When a surface O atom (bonded to H and In, and to Mg of the adsorbate; 0.7 Å above the adsorbate-free surface's top heavy atom) beside the adsorbed product of the step O-H* + MgCp2 → O-Mg(C5H5)* + CpH on hydroxyl-terminated bixbyite In2O3(111) with 3.4 bridging OH groups per square nanometer (coverage = 0.56/nm2) is calculated with PBEsol ΔSCF on r2SCAN+rVV10 geometries (remark: its lab check passed, but had no case like this; the product may have lower forms), the BE(O 1s) relative to E_vac of the surface prior to adsorption (single-line experimental calibration) is 535.81 eV and the O 1s relative binding energy (substrate line set to zero) is 1.75 eV.
We ran HSE06 on r2SCAN+rVV10 geometries on Ca-doped wurtzite ZnS with Ca on 33.3% of cation sites (no applied stress, one quasirandom Zn32Ca16S48 supercell, single-domain homogeneous reversal by way of the h-BN-type structure) and found that its calculated Eg (at the transition state) is 2.94 eV.
We ran DFT (PBEsol) on N on Se's site next to Ta on W's site in 2H-WSe2 (P63/mmc) (2H polytype, at the measured lattice, charge 0, Cs symmetry, local vibrational mode: the 3rd highest of 4) and found that its harmonic vibrational wavenumber is 563 cm-1.
We ran PBE0-D3(BJ)//ωB97X-D3(BJ) on the reactant complex (RC) of the protolysis TaI5(g) + CH3SH(g) → Ta(CH3S)I4(g) + HI(g) (multiplicity = 1) (remark: not checked against measurements) and found that its relative enthalpy at 298 K (vs. separated reactants) is -75.1 kJ mol⁻¹.
We ran optB88-vdW//rev-vdW-DF2 on HfF3 on Hf/N-terminated HfN(100) (remark: the same calculation in rev-vdW-DF2 missed its lab check) and found that its adsorption energy ΔE_ads (exothermic negative) is -3.79 eV and its formation energy relative to Hf(s), HF(g) and H2(g) is -7.26 eV.
We ran r2SCAN meta-GGA on an O atom (bonded to 4 Zn; 2.75 Å from the defect) at interstitial H (charge +1; as a hydroxyl; nearest metals Zn at 2.4 Å, Zn at 2.5 Å, Zn at 2.5 Å, In at 2.8 Å and Zn at 2.9 Å) in a-In-Zn-O (cation ratio In:Zn = 2:1) (remark: not checked against measurements; a learned potential made the glass; without the cell's charged background, about 0.2 eV higher per unit of positive charge; with the core hole its sign may differ) and found that its initial-state chemical shift of the O 1s binding energy from its mean in the defect-free film is 0.62 eV and its O 1s BE shift (initial state only, same atom, defective minus pristine) is 0.19 eV.
When Zr-for-W substitution in amorphous WSi2 (averaged over the different sites) is calculated with RPBE on r2SCAN geometries (remark: not checked against measurements; a learned potential made the glass), the E_sub (vs. bulk Zr and bulk W) is -0.47 eV.
When a Ru-on-Zr substitution in PZT 50/50 (R3m, rhombohedral) (using elemental reference phases for the atomic chemical potentials) is calculated with HSE06 hybrid DFT (remark: a hybrid suits this metal reservoir poorly; not checked against measurements), the formation energy (charge -1, Fermi level at VBM) is 9.86 eV and the formation energy (charge -2, Fermi level at VBM) is 12.21 eV.
We ran harmonic transition-state theory on RPBE//rev-vdW-DF2 on the reaction Al(CH3CH(CH2)CH3)3* → Al(CH3CH(CH2)CH3)2* + CH3CH(CH2)CH3* on Al-terminated RuAl(100) precovered with 1.9 acac per nm² (1.61 nm² cell, acac: acetylacetonate) (remark: the barrier may be too high, as the path starts above the reactants' lowest state; any barrier to entering the layer is left out; only an estimate, as no saddle converged; may be too fast, as any rise to the separated fragments isn't counted) and found that its base-10 logarithm of the reaction probability per incident gas molecule at 300 °C, if not blocked by the layer is -32.4.
We ran one-shot HSE06 on r2SCAN+rVV10 orbitals and geometries on a T-phase (P42/nmc) Hf0.5Zr0.5O2 (100) film with 8 layers of metal ions and vacuum on both sides (indexed with a = 3.6 Å, b = 3.6 Å, c = 5.2 Å, alternating Hf/Zr layers, coverage of 1 H2O per 37 Å² surface cell on each side) (remark: this method missed its lab check; it may have no barrier to the lower form; sensitive to the arrangement of H; only metastable; the k-mesh can miss a band edge) and found that its IP (bulk VBM, average of both sides) is 7.49 eV.
When an Au-on-Si substitution in zinc blende SiGe (F-43m, cubic) (an ordered alloy, charge +1, spin 1, about C1 symmetry, nucleus: Au with 4 Ge at 2.49 to 2.53 Å, part of the defect and with the most spin) is calculated with DD-PBE0 on HSE06 geometries (remark: transition-metal guests' couplings missed their lab check; the ground state is unsure; the orbital term is left out, and may be large), the ¹⁹⁷Au isotropic hyperfine coupling constant is -23.6 MHz and the gold-197 anisotropic hf parameter b (A∥ = a + 2b) is -6.59 MHz.
We ran DFT (PBEsol) on the band of the rock of CH3 bonded to N (the lower in wavenumber of 2 such; one mode per cell) at the reacting site after the step NMe2* → MeN=CH2* + H* (earlier: NMe2 is adsorbed alone) on bare (0001)-oriented Ru (slab model with a cell area of 1.0 nm²) (remark: such values missed their lab check in r2SCAN+rVV10; the product may have lower forms) and found that its ω_harm is 1039 cm-1.
We ran DD-PBE0 on HSE06 geometries on Mg on Si's site next to S on O's site in α-quartz SiO2 (P3221) (charge -1, spin 1/2, about C1 symmetry, nucleus: O with 2 Si at 1.61 Å, 3.45 Å from the atom with the most spin) and found that its ¹⁷O A_iso is -2.39 MHz, its uniaxial hyperfine constant b of the oxygen-17 nucleus (A∥ = a + 2b) is -0.73 MHz, its ¹⁷O quadrupolar coupling constant CQ is -5.53 MHz and its spin density integrated over the atom's Voronoi cell is 0.006 electrons.
When an unsaturated bond on a Si atom bonded to three other Si atoms, close to the interface of HfO2 on Si(001) (0.6 Å into the Si from interface 1, the upper (001) face of Si against HfO2, total charge -1, reaction: Si-H → H in one of that atom's back bonds) is calculated with HISS + transition-state theory with a kT/h prefactor (remark: one path at one site in one model; a carrier stays in the bands, so the reacting atoms have another charge; the same calculation in HSE06 missed its lab check), the log10 kf (kf in s⁻¹, ZPE-corrected) at 125 °C is -7.3 and the log10 kf (kf in s⁻¹, ZPE-corrected) at 400 °C is 1.2.
When Sc migration by the vacancy mechanism in PtAl2 (Fm-3m) (on Al's site, paired with a vacancy of Al, rich limits set by the pure elements or spontaneous vacancies, ignoring other compounds) is calculated with r2SCAN meta-GGA (remark: this method missed its lab check; diffusion in real samples may be far faster), the Ea for diffusion, equilibrium cv, Pt-rich is 1.84 eV and the Ea for diffusion, equilibrium cv, Al-rich is 3.29 eV.
When the reactant complex of the gas-phase ligand exchange TaHCl4 + AlH3 → TaH2Cl3 + AlH2Cl (singlet) is calculated with PW6B95-D3(BJ)//ωB97X-D3(BJ) (remark: not checked against measurements), the relative enthalpy at 298 K (vs. separated reactants) is -126.0 kJ mol⁻¹.
When the gas-phase ion-pair formation e⁻ + S(OH)(OtBu) → S(OtBu)⁺ (as loosely held pieces) + OH⁻ + e⁻ is calculated with PBE0-D3(BJ)//ωB97X-D3(BJ) (remark: not checked against measurements), the Eth (thermochemical, 0 K) is 9.23 eV.
When the aqueous cleavage of the Si-H bond of SiH2(CH3)-H (a cluster model of hydrogen-rich SiC or SiCO) by F⁻ (3 extra explicit H2O, [etchant] = 1 M, associative pathway) is calculated with ωB97M-V/SMD//B3LYP-D4 (remark: this method missed its lab check), the gas-phase electronic contribution to ΔG‡ at 25 °C is 7.8 kJ mol⁻¹, the contribution of implicit solvation to the free energy of activation at 25 °C is 54.3 kJ mol⁻¹, the ZPE part of the Gibbs barrier (25 °C) is -1.9 kJ mol⁻¹, the thermal enthalpy contribution to the Gibbs free energy of activation at 25 °C is -2.0 kJ mol⁻¹ and the −TΔ‡S (25 °C) is 50.6 kJ mol⁻¹.
We ran r2SCAN meta-GGA on a defect pair of H at an interstitial site and an Al-on-Si substitution in zircon (ZrSiO4) (most favourable atomic arrangement for each defect charge) (remark: the pair may not be bound; not checked against measurements) and found that its E(0/−2) - E_VBM is 4.32 eV, its pressure coefficient of ε(0/-2) − EV is 10 meV/GPa and its d[EC − ε(0/-2)]/dP is 17 meV/GPa.
We ran transition-state theory with Eckart tunneling on PW6B95-D3(BJ)//ωB97X-D3(BJ) on gas-phase silyl group transfer between WBr5 and SiH2Cl2 producing W(SiHCl2)Br4 and HBr (remark: not checked against measurements; strong spin-orbit coupling is left out) and found that its log10 k at 100 °C (high-pressure limit, k in cm³ molecule⁻¹ s⁻¹) is -29.2, its log10 k at 200 °C (high-pressure limit, k in cm³ molecule⁻¹ s⁻¹) is -26.2, its log10 k at 300 °C (high-pressure limit, k in cm³ molecule⁻¹ s⁻¹) is -24.2 and its log10 k at 400 °C (high-pressure limit, k in cm³ molecule⁻¹ s⁻¹) is -22.8.
We ran r2SCAN meta-GGA on S at a vacancy trap on the Si sublattice of trinickel silicide (Pm-3m, cubic) (S coordinated by 12 Ni) (remark: not checked against measurements; the small cell strains the interstitial, raising its energy) and found that its Eb of interstitial S to the vacancy (no ZPE, Eb > 0 for attraction) is 5.46 eV and its binding energy Eb between the vacancy and the S interstitial (zero-point vibrations included, positive if binding is favourable) is 5.51 eV.
When an ordered monolayer of the alcohol C18H38O (R-OH → RO* + ½ H2, R = octadecyl) on bare Ir(111) (3.93 molecules per nm², 1 per cell) is calculated with rev-vdW-DF2, the N_gauche in the tails is 0 per cell, the mean molecule–substrate bond count is 1 per molecule and the adsorbate–surface O–Ir bond length is 2.01 Å.
We ran CCSD(T)//ωB97X-D3(BJ) on the gas-phase dissociative electron attachment e⁻ + SiF3(NHtBu) → SiF3⁻ + NHtBu (remark: not checked against measurements) and found that its Eth (thermochemical, 0 K) is 2.54 eV.
We ran HSE06 on r2SCAN geometries on AlSb:Zn (F-43m, [Zn] = 1.1×10²¹ cm⁻³, 6.25% of the Al sublattice) (neutral dopant repeated periodically, cell clamped at the dopant-free r2SCAN+rVV10 lattice, SO coupling ignored) (remark: this method missed its lab check) and found that its optical effective mass m*_opt (undoped host, rigid bands, same hole concentration) is 0.437 mₑ and its unscreened plasma energy of the undoped host in the rigid-band approximation at the same hole concentration is 1.84 eV.
When Ti on Ga's site next to a vacancy of Ga in β-Ga2O3 (C2/m) (charge +1, spin 1/2, on the Ga site with 4 O at a mean 1.84 Å and the Ga site with 4 O at a mean 1.84 Å, about C2 symmetry, nucleus: Ti with 6 O at 1.86 to 2.05 Å, part of the defect, 3.67 Å from the atom with the most spin) is calculated with HSE06 hybrid DFT (remark: transition-metal guests' couplings missed their lab check; the ground state is unsure; may be spin-contaminated), the principal value of A(⁴⁷Ti) with the smallest magnitude is -3.23 MHz, the ⁴⁷Ti hyperfine matrix eigenvalue with the second-largest absolute value is -4.26 MHz, the ⁴⁷Ti principal hyperfine coupling constant (largest in magnitude) is -4.27 MHz and the core-polarization contribution to the ⁴⁷Ti isotropic hyperfine coupling is 1.39 MHz.
When a defect pair of a Si interstitial and a substitutional Ge dopant in silicon-I (spin magnetic moments of 1 and 0 μB in charge states +1 and 0, respectively, metastable in charge state 0) is calculated with HISS (remark: one charge is never the lowest (negative U); it has rearranged away from the named sites; the carrier changes its orbital on the way; one vibration describes it poorly; such barriers missed their lab check, and real ones can be far lower), the activation barrier for capture of an electron at charge +1, Marcus model is 0.02 eV and the nonradiative hole capture barrier in the Marcus approximation, charge state 0 before capture is 0.30 eV.
We ran HSE06 on r2SCAN geometries on interstitial Li at the core of the 90° Shockley partial dislocation with As core atoms in boron arsenide (F-43m, cubic) (Burgers vector 1/6⟨112⟩, line along ⟨110⟩, glide plane (111), core structure: glide set, with the double-period reconstruction, one defect per 13.5 Å of line) (remark: not checked against measurements; an electronic state is unsure) and found that its thermodynamically stable defect charge state at the core, EF at 46% of the band gap above the VBM is -2 e and its stable q (bulk site, EF 46% of the way from VBM to CBM) is 1 e.
When Cl adsorbed on Ti(0001) (chlorine in the energetically favored site, area density 1.9 nm⁻²) is calculated with r2SCAN+rVV10 on rescaled rev-vdW-DF2 geometries (remark: the same calculation in rev-vdW-DF2 missed its lab check on pure metals; magnetic, but relaxed without spin), the Cl adsorption energy relative to gas-phase HCl − ½ H2, negative when exothermic is -3.15 eV.
We ran r2SCAN+rVV10 on the band of the O-H stretch of hydrogen-bonded OH bonded to Si (7 modes per cell) at the reacting site before the step O-H* + Hf(NMe2)4 → O-Hf(NMe2)3* + HNMe2 on (0001) face of 4H-SiC with each surface silicon capped by a single OH group (slab model with a cell area of 1.0 nm²) (remark: an idealized termination; rough for a hydrogen-bonded group) and found that its anharmonic wavenumber estimated from a Morse potential is 3444 cm-1.
We ran ωB97M-V/SMD//B3LYP-D4 on the second transition state in the aqueous cleavage of the Ge-O bond of Ge(GeH3)2(OH)-OGeH3 (a cluster model of germanium's native oxide) by F⁻ (3 further explicit waters, etchant at 1 mol/L, associative path; at this point: Ge-O breaks and H transfer) and found that its WBI(Ge–O_leaving) is 0.26, its net atomic charge of the germanium centre from intrinsic atomic orbitals is 0.96 e and its leaving-oxygen IAO charge is -0.88 e.
We ran r2SCAN+rVV10 on the reaction SnH3* + F* + H2(g) → SnH4* + HF(g) at a top Sn atom (originally bonded to 6 F) on (001) SnF4 (in-plane supercell area: 1.65 nm2) (remark: not checked against measurements; a state may be metastable) and found that its reaction energy for uptake of the ligand is 1.28 eV.
We ran rev-vdW-DF2 on an ordered monolayer of the phosphonic acid C10H6F17O3P (R-PO(OH)2 → RPO3H* + ½ H2, R = 1H,1H,2H,2H-perfluorodecyl) on Pt(111) (clean surface) (Γ = 3 molecules nm⁻², 1/cell) (remark: this kind of calculation missed its lab check; such tilts were far too large) and found that its chain tilt with respect to the substrate normal is 47 °.